First-principles data

HSE06-D3//r2SCAN+rVV10 gives Mo(NMe2)4 adsorbed on β-Si3N4(0001) with 6.0 F and 6.0 NH per nm² (coverage 0.67 per nm², intact) (remark: not checked against measurements) an adsorption energy E_ads (negative = exothermic) of -0.66 eV.
CCSD(T)//ωB97X-D3(BJ) predicts that the gas-phase dissociative electron attachment e⁻ + NiF(OH) → Ni(OH) + F⁻ (remark: not checked against measurements; spin-contaminated) has a thermodynamic energy threshold E_thr at 0 K of 1.91 eV.
r²SCAN gives the N_i–P_Cu defect pair in copper (Cu) in Fm-3m (108-site cell, d_pair = 3.34 Å, 3 host neighbors in common, CN(N–Cu) = 6) a relaxation volume change ΔV_rel on pairing of 0.8 Å3, a greatest distance moved by a host atom of 0.14 Å, a q_Bader(N) of -1.22 e, a minimum N-Cu distance of 1.91 Å, a q_Bader(P) of -0.55 e and a minimum P-Cu distance of 2.40 Å.
DLPNO-CCSD(T)/CBS//B3LYP-D4 plus ωB97M-V/SMD solvation predicts that aqueous-phase Si–H hydrolysis of Si(OH)2F-H by H2O (3 additional explicit water molecules, pure water, associative pathway, not the lowest one found) (remark: this method missed its lab check) has a Gibbs free energy barrier at 25 °C (largest rise from the reactants or any preceding minimum) of 102.8 kJ mol⁻¹.
r2SCAN+rVV10 gives a free-standing wurtzite (P6_3mc) GaN(11-20) slab with 10 cation layers (1 H2O adsorbed on each surface per 29 Å² cell) (remark: not checked against measurements) a mean cation Bader charge QB in cation layer 1 from the surface, averaged over the upper and lower faces of 1.62 e, a mean cation Bader charge QB in cation layer 2 from the surface, averaged over the upper and lower faces of 1.63 e, a mean cation Bader charge QB in cation layer 3 from the surface, averaged over the upper and lower faces of 1.62 e, a mean cation Bader charge QB in cation layer 4 from the surface, averaged over the upper and lower faces of 1.62 e and a mean cation Bader charge QB in cation layer 5 from the surface, averaged over the upper and lower faces of 1.62 e.
LDA predicts that t-ZrO2:Co (P42/nmc) with 6.25% Co on the cation sublattice and 3.12% charge-compensating V_O on the O sublattice (relaxed lattice parameters and positions (zero stress), one Zr30Co2O62 SQS, no configurational averaging) (remark: not checked against measurements) has a tr(ε∞)/3 of 5.64.
HSE06 on r2SCAN geometries gives an O atom (bonded to 3 In and 1 Zn; 2.98 Å from the defect) at an O vacancy (charge +2; the missing O was bonded to 3 In and 1 Zn; nearest metals Zn at 1.9 Å, In at 2.3 Å, In at 2.6 Å, In at 2.7 Å and In at 3.2 Å) in amorphous In-Zn oxide (In:Zn = 2:1) (remark: such values missed their lab check; a learned potential made the glass) a NQCC C_Q for ¹⁷O of 2.74 MHz.
harmonic transition-state theory on rev-vdW-DF2 gives Ta(CH3)2Cl2* + CH3* formation from Ta(CH3)3Cl2* on the (10-11) plane of ε-TaN with a terminating N layer (remark: this method missed its lab check on barriers; it probably has a faster way to split; further bonds break past the saddle) a log10(kf/s⁻¹) at 200 °C of 12.2, a log10(kf/s⁻¹) at 300 °C of 12.4, a log10(kf/s⁻¹) at 400 °C of 12.5, a lg(k_rev/s⁻¹) at 300 °C, site-normalised, unit coverages of 2.0 and a log10 of the reactive sticking coefficient at 300 °C of 0.0.